Computed values

| formula | space group | functional | resistivity times mean free path along worst axis [×10⁻¹⁶ Ω m²] |
|---|---|---|---|
| intermetallic ThCu5In | Pnma | DFT-r2SCAN | 32.6 |
| intermetallic Ca3AgAu2 | Cmmm | DFT-r2SCAN | 10.1 |
| intermetallic ZrPt4Zn3 | Pmma | DFT-r2SCAN | 24.8 |
| intermetallic PdPt2Sn4 | C2/m | DFT-r2SCAN | 22.3 |
| silver copper gallium selenide Ag2CuGaSe4 | I-4 | DFT-r2SCAN | 22.1 |
| HfCoB3 | Cmcm | DFT-r2SCAN | 40.4 |
| La4PtPS2 | P2/m | r²SCAN+rVV10 | 43.9 |
| intermetallic Ru2RhAl3 | Cmmm | DFT-r2SCAN | 10.5 |
| calcium platinum antimonide CaPt5Sb2 | Immm | DFT-r2SCAN | 15.7 |
| intermetallic ScPd3Zn2 | Cmmm | DFT-r2SCAN | 40.4 |
| Ti2NbC | C2/m | DFT-r2SCAN | 20.5 |
| intermetallic PdPt2Ag4 | R-3m | DFT-r2SCAN | 19.8 |
| intermetallic CaY2Ir2 | P4/mbm | DFT-r2SCAN | 33.2 |
| Ag3SiS4 | Pmn2_1 | DFT-r2SCAN | 68.5 |
| CeNi2Al3 | P6/mmm | DFT-r2SCAN | 17.0 |
| Na3Cl | P4/mmm | r²SCAN+rVV10 | 154 |